* Nb2Se3S, 2D slab: PBE (remark: doubtful: it includes the strain energy of another functional's geometry) ΔE_mix vs. isostructural 2D NbS2 and 2D NbSe2 -4.904 meV/atom